Calculated properties

Formula	Space group	System	Method	Result	measured
Mo2RuCu	P4mm	-	GGA-PBEsol	single-crystal elastic constant C13 200.2 GPa; single-crystal elastic constant C33 421.8 GPa; single-crystal elastic constant C44 47.60 GPa; Drude plasma energy ħω_p averaged over directions 4.045 eV; ab-plane unscreened plasma frequency 4.012 eV; bare c-axis plasma frequency ωp,c 4.112 eV	-
tetragonal Ag1 Cu2 Pt1	#119	-	GGA-PBEsol	single-crystal elastic constant C13 160.1 GPa; single-crystal elastic constant C33 225.1 GPa; single-crystal elastic constant C44 62.66 GPa; Drude plasma energy ħω_p averaged over directions 6.575 eV; ab-plane unscreened plasma frequency 6.546 eV; bare c-axis plasma frequency ωp,c 6.632 eV	-
defect chalcopyrite CdGa2Se4	#82	-	GGA-PBEsol	single-crystal elastic constant C13 30.70 GPa; single-crystal elastic constant C33 53.79 GPa; single-crystal elastic constant C44 30.20 GPa; ν (Hill average) 0.265; polycrystalline longitudinal elastic wave velocity vl 3.450 km s⁻¹; speed of sound (shear waves, polycrystal) 1.952 km s⁻¹	-
RhCuAl2	P4/mmm	-	GGA-PBEsol	single-crystal elastic constant C13 143.3 GPa; single-crystal elastic constant C33 205.1 GPa; single-crystal elastic constant C44 111.1 GPa; Drude plasma energy ħω_p averaged over directions 6.063 eV; ab-plane unscreened plasma frequency 5.491 eV; bare c-axis plasma frequency ωp,c 7.069 eV	-
AlB2-type MoB2	-	-	GGA-PBEsol	single-crystal elastic constant C13 236.5 GPa; single-crystal elastic constant C33 426.9 GPa; single-crystal elastic constant C44 164.0 GPa; ν (Hill average) 0.268; polycrystalline longitudinal elastic wave velocity vl 8.587 km s⁻¹; speed of sound (shear waves, polycrystal) 4.835 km s⁻¹	-
GeC	R-3m	-	GGA-PBEsol	single-crystal elastic constant C13 35.98 GPa; single-crystal elastic constant C33 420.9 GPa; single-crystal elastic constant C44 98.09 GPa; ν (Hill average) 0.179; polycrystalline longitudinal elastic wave velocity vl 7.716 km s⁻¹; speed of sound (shear waves, polycrystal) 4.826 km s⁻¹	-
trigonal Cu1 Ni1 Ru1	#156	-	GGA-PBEsol	single-crystal elastic constant C13 135.6 GPa; single-crystal elastic constant C33 395.4 GPa; single-crystal elastic constant C44 89.03 GPa; Drude plasma energy ħω_p averaged over directions 6.059 eV; ab-plane unscreened plasma frequency 6.462 eV; bare c-axis plasma frequency ωp,c 5.159 eV	-
trigonal C1 N1 Nb1 Ti1	#156	-	r²SCAN	single-crystal elastic constant C13 166.8 GPa; single-crystal elastic constant C33 612.5 GPa; single-crystal elastic constant C44 133.4 GPa; Drude plasma energy ħω_p averaged over directions 4.021 eV; ab-plane unscreened plasma frequency 4.050 eV; bare c-axis plasma frequency ωp,c 3.962 eV	-
TaMoC2	P-3m1	-	GGA-PBEsol	single-crystal elastic constant C13 252.1 GPa; single-crystal elastic constant C33 680.4 GPa; single-crystal elastic constant C44 235.1 GPa; Drude plasma energy ħω_p averaged over directions 4.958 eV; ab-plane unscreened plasma frequency 5.048 eV; bare c-axis plasma frequency ωp,c 4.771 eV	-
gamma-MoC	-	-	GGA-PBEsol	single-crystal elastic constant C13 178.8 GPa; single-crystal elastic constant C33 898.2 GPa; single-crystal elastic constant C44 274.7 GPa; ν (Hill average) 0.220; polycrystalline longitudinal elastic wave velocity vl 9.014 km s⁻¹; speed of sound (shear waves, polycrystal) 5.401 km s⁻¹	MoC (phase not stated): Poisson's ratio = 0.2038 (298 K, sample density 7.60 g/cm3, not fully dense)
AlNbRu2	P4/mmm	-	GGA-PBEsol	single-crystal elastic constant C13 155.6 GPa; single-crystal elastic constant C33 424.2 GPa; single-crystal elastic constant C44 107.6 GPa; Drude plasma energy ħω_p averaged over directions 3.917 eV; ab-plane unscreened plasma frequency 4.447 eV; bare c-axis plasma frequency ωp,c 2.544 eV	-
hexagonal Li3Sb	-	-	GGA-PBEsol	single-crystal elastic constant C13 1.75 GPa; single-crystal elastic constant C33 76.53 GPa; single-crystal elastic constant C44 16.35 GPa; ν (Hill average) 0.172; polycrystalline longitudinal elastic wave velocity vl 4.539 km s⁻¹; speed of sound (shear waves, polycrystal) 2.856 km s⁻¹	-
tetragonal ordered AlP0.75As0.25	#115	-	GGA-PBEsol	single-crystal elastic constant C13 63.18 GPa; single-crystal elastic constant C33 121.8 GPa; single-crystal elastic constant C44 57.37 GPa; ν (Hill average) 0.274; Vickers hardness predicted by an empirical model 6.674 GPa; polycrystalline longitudinal elastic wave velocity vl 7.229 km s⁻¹	-
Mg2PI	R-3m	-	GGA-PBEsol	single-crystal elastic constant C13 20.97 GPa; single-crystal elastic constant C33 79.92 GPa; single-crystal elastic constant C44 16.10 GPa; ν (Hill average) 0.266; polycrystalline longitudinal elastic wave velocity vl 4.747 km s⁻¹; speed of sound (shear waves, polycrystal) 2.680 km s⁻¹	-
rhombohedral Cs1 Te2 Y1	#166	-	LDA	single-crystal elastic constant C13 23.09 GPa; single-crystal elastic constant C33 62.68 GPa; single-crystal elastic constant C44 23.82 GPa; ν (Hill average) 0.261; polycrystalline longitudinal elastic wave velocity vl 3.271 km s⁻¹; speed of sound (shear waves, polycrystal) 1.862 km s⁻¹	-
Cd3MgS4	P-4m2	-	GGA-PBEsol	single-crystal elastic constant C13 54.05 GPa; single-crystal elastic constant C33 71.01 GPa; single-crystal elastic constant C44 26.21 GPa; ν (Hill average) 0.368; polycrystalline longitudinal elastic wave velocity vl 4.468 km s⁻¹; speed of sound (shear waves, polycrystal) 2.040 km s⁻¹	-
hexagonal close-packed Ti	-	-	GGA-PBEsol	single-crystal elastic constant C13 83.35 GPa; single-crystal elastic constant C33 197.1 GPa; single-crystal elastic constant C44 41.49 GPa; ν (Hill average) 0.333; polycrystalline longitudinal elastic wave velocity vl 6.150 km s⁻¹; speed of sound (shear waves, polycrystal) 3.079 km s⁻¹	C13 = 69 GPa (α, hexagonal close-packed, single crystal, 298 K, adiabatic), C33 = 181 GPa (α (hcp), single crystal, 298 K), C44 = 46.7 GPa (hcp, single crystal, 298 K), Poisson's ratio = 0.321 (isotropic), longitudinal speed of sound = 6070 m/s (298 K), transverse speed of sound = 3.1 km/s
NiAs-type PtSb	P63/mmc	-	AM05	single-crystal elastic constant C13 103.2 GPa; single-crystal elastic constant C33 250.2 GPa; single-crystal elastic constant C44 30.09 GPa; ν (Hill average) 0.396; polycrystalline longitudinal elastic wave velocity vl 3.726 km s⁻¹; speed of sound (shear waves, polycrystal) 1.547 km s⁻¹	-
hexagonal Al1 Ru1	#194	in the AlCu lattice	GGA-PBEsol	single-crystal elastic constant C13 160.9 GPa; single-crystal elastic constant C33 398.2 GPa; single-crystal elastic constant C44 109.4 GPa; Drude plasma energy ħω_p averaged over directions 7.618 eV; ab-plane unscreened plasma frequency 5.391 eV; bare c-axis plasma frequency ωp,c 10.77 eV	-
tetragonal Al2 Ni1 Rh1	#123	-	GGA-PBEsol	single-crystal elastic constant C13 161.6 GPa; single-crystal elastic constant C33 246.0 GPa; single-crystal elastic constant C44 123.2 GPa; ν (Hill average) 0.304; polycrystalline longitudinal elastic wave velocity vl 6.527 km s⁻¹; speed of sound (shear waves, polycrystal) 3.461 km s⁻¹	-
tetragonal Ir3 Ni1	#123	-	LDA	single-crystal elastic constant C13 267.1 GPa; single-crystal elastic constant C33 480.0 GPa; single-crystal elastic constant C44 246.6 GPa; ν (Hill average) 0.267; polycrystalline longitudinal elastic wave velocity vl 5.563 km s⁻¹; speed of sound (shear waves, polycrystal) 3.136 km s⁻¹	-
YGaN2	P-4m2	-	GGA-PBE	single-crystal elastic constant C13 107.2 GPa; single-crystal elastic constant C33 161.5 GPa; single-crystal elastic constant C44 32.23 GPa; ν (Hill average) 0.372; polycrystalline longitudinal elastic wave velocity vl 5.770 km s⁻¹; speed of sound (shear waves, polycrystal) 2.607 km s⁻¹	-
trigonal Au1 Cu1 Ge2	#164	-	GGA-PBEsol	single-crystal elastic constant C13 74.75 GPa; single-crystal elastic constant C33 213.2 GPa; single-crystal elastic constant C44 36.78 GPa; Drude plasma energy ħω_p averaged over directions 7.697 eV; ab-plane unscreened plasma frequency 8.204 eV; bare c-axis plasma frequency ωp,c 6.565 eV	-
trigonal Mg2 Sb2 Sr1	#164	-	GGA-PBEsol	single-crystal elastic constant C13 22.54 GPa; single-crystal elastic constant C33 67.38 GPa; single-crystal elastic constant C44 29.55 GPa; ν (Hill average) 0.229; polycrystalline longitudinal elastic wave velocity vl 4.252 km s⁻¹; speed of sound (shear waves, polycrystal) 2.521 km s⁻¹	-
L10 PtZn	-	-	GGA-PBE	single-crystal elastic constant C13 149.4 GPa; single-crystal elastic constant C33 209.3 GPa; single-crystal elastic constant C44 78.03 GPa; ν (Hill average) 0.338; polycrystalline longitudinal elastic wave velocity vl 4.184 km s⁻¹; speed of sound (shear waves, polycrystal) 2.072 km s⁻¹	-
BeZnS2	P-4m2	-	GGA-PBEsol	single-crystal elastic constant C13 67.51 GPa; single-crystal elastic constant C33 133.6 GPa; single-crystal elastic constant C44 60.65 GPa; ν (Hill average) 0.275; polycrystalline longitudinal elastic wave velocity vl 6.580 km s⁻¹; speed of sound (shear waves, polycrystal) 3.666 km s⁻¹	-
hexagonal Hf1 N2 Nb1	#187	-	LDA	single-crystal elastic constant C13 178.0 GPa; single-crystal elastic constant C33 644.1 GPa; single-crystal elastic constant C44 164.4 GPa; ν (Hill average) 0.260; polycrystalline longitudinal elastic wave velocity vl 7.037 km s⁻¹; speed of sound (shear waves, polycrystal) 4.009 km s⁻¹	-
trigonal C1 Hf2 P1	#164	-	r²SCAN	single-crystal elastic constant C13 103.3 GPa; single-crystal elastic constant C33 343.4 GPa; single-crystal elastic constant C44 64.70 GPa; Drude plasma energy ħω_p averaged over directions 3.618 eV; ab-plane unscreened plasma frequency 3.736 eV; bare c-axis plasma frequency ωp,c 3.370 eV	-
tetragonal Ge1 Ir1 Ru1 Si1	#99	-	GGA-PBEsol	single-crystal elastic constant C13 193.6 GPa; single-crystal elastic constant C33 320.9 GPa; single-crystal elastic constant C44 36.05 GPa; Drude plasma energy ħω_p averaged over directions 5.879 eV; ab-plane unscreened plasma frequency 6.127 eV; bare c-axis plasma frequency ωp,c 5.350 eV	-
tetragonal Cu1 Ru1 Ti2	#99	-	GGA-PBEsol	single-crystal elastic constant C13 134.5 GPa; single-crystal elastic constant C33 245.9 GPa; single-crystal elastic constant C44 82.63 GPa; Drude plasma energy ħω_p averaged over directions 4.060 eV; ab-plane unscreened plasma frequency 3.892 eV; bare c-axis plasma frequency ωp,c 4.376 eV	-
PtHg2	P4/mmm	-	GGA-PBEsol	single-crystal elastic constant C13 91.92 GPa; single-crystal elastic constant C33 213.1 GPa; single-crystal elastic constant C44 34.64 GPa; ν (Hill average) 0.365; polycrystalline longitudinal elastic wave velocity vl 3.144 km s⁻¹; speed of sound (shear waves, polycrystal) 1.449 km s⁻¹	-
rhombohedral ordered AlP0.5Sb0.5	#160	-	GGA-PBEsol	single-crystal elastic constant C13 35.56 GPa; single-crystal elastic constant C33 131.8 GPa; single-crystal elastic constant C44 30.63 GPa; ν (Hill average) 0.272; Vickers hardness predicted by an empirical model 5.319 GPa; polycrystalline longitudinal elastic wave velocity vl 5.682 km s⁻¹	-